Calculations on the zirconium zinc germanide ZrZnGe (No. 139) with r2SCAN yield a volume-normalized absorption cross section of a small nanosphere in water (400–700 nm) of 12 μm²/μm³ and a volume-normalized absorption cross section of a small nanosphere in water (700–1350 nm) of 6.0 μm²/μm³.
With r2SCAN, we obtain for TiNb3Al4 (Pmn21) a volume-normalized absorption cross section of a small nanosphere in water (400–700 nm) of 11 μm²/μm³ and a volume-normalized absorption cross section of a small nanosphere in water (700–1350 nm) of 4.1 μm²/μm³.
Calculations on the titanium gallium arsenide Ti6GaAs2 (No. 189) with r2SCAN yield a volume-normalized absorption cross section of a small nanosphere in water (400–700 nm) of 15 μm²/μm³ and a volume-normalized absorption cross section of a small nanosphere in water (700–1350 nm) of 3.8 μm²/μm³.
With r2SCAN, we obtain for the cesium sodium silicide CsNa2Si17 (No. 227) a volume-normalized absorption cross section of a small nanosphere in water (400–700 nm) of 3.3 μm²/μm³ and a volume-normalized absorption cross section of a small nanosphere in water (700–1350 nm) of 14 μm²/μm³.
Calculations on the Ti-Ta-Al compound TiTaAl (No. 62) with r2SCAN yield a volume-normalized absorption cross section of a small nanosphere in water (400–700 nm) of 12 μm²/μm³ and a volume-normalized absorption cross section of a small nanosphere in water (700–1350 nm) of 4.1 μm²/μm³.
Calculations on the Ti-Nb compound Ti3Nb (No. 59) with r2SCAN yield a volume-normalized absorption cross section of a small nanosphere in water (400–700 nm) of 11 μm²/μm³ and a volume-normalized absorption cross section of a small nanosphere in water (700–1350 nm) of 4.4 μm²/μm³.
Calculations on the Ca-Mg-Ag compound Ca2MgAg3 (No. 194) with r2SCAN yield a volume-normalized absorption cross section of a small nanosphere in water (400–700 nm) of 42 μm²/μm³ and a volume-normalized absorption cross section of a small nanosphere in water (700–1350 nm) of 2.5 μm²/μm³.
With r2SCAN, we obtain for the Pd-Au-Sn compound PdAu6Sn (No. 38) a volume-normalized absorption cross section of a small nanosphere in water (400–700 nm) of 21 μm²/μm³ and a volume-normalized absorption cross section of a small nanosphere in water (700–1350 nm) of 3.5 μm²/μm³.